First-principles data

formula, space group, case, functional, ionization potential [eV]
NaLaO2, R-3m, "(11-20) surface, 7.3 Å film", PBEsol, 3.73
HfO2, -, "(100) film, about 7 Å thick", PBEsol, 5.78